Rb2Li2SiO4 [P-1, no. 2] by GW (G0W0 from r2SCAN) → calculated Eg 7.2 eV
CuMg2IrO6 [P1, no. 1] by hybrid DFT (HSE06) → calculated Eg 1.5 eV
C12H24MgO2 [P-1, no. 2] by hybrid DFT (HSE06) → calculated Eg 4.7 eV
NdIrH6 [R-3m, no. 166] by hybrid DFT (HSE06) (remark: 4f levels left out) → calculated Eg 3.1 eV
Sr2CuZn7 [P-4m2, no. 115] by DFT (r2SCAN) → calculated Eg 0.0 eV
Ba2LaRhO6 [Fm-3m, no. 225] by hybrid DFT (HSE06) → calculated Eg 1.2 eV
Cs2CaZnAs2 [Ibam, no. 72] by hybrid DFT (HSE06) → calculated Eg 1.6 eV
CdAl4O7 [C2/c, no. 15] by GW (G0W0 from r2SCAN) → calculated Eg 6.1 eV
MnGaPaO5 [C2/c, no. 15] by hybrid DFT (HSE06) → calculated Eg 3.6 eV
MgCrP2O7 [P21/c, no. 14] by hybrid DFT (HSE06) → calculated Eg 4.1 eV
Eu4Pa3O12 [P1, no. 1] by hybrid DFT (HSE06) → calculated Eg 0.0 eV
TlMnSbCl6 [P312] by hybrid DFT (HSE06) → calculated Eg 3.8 eV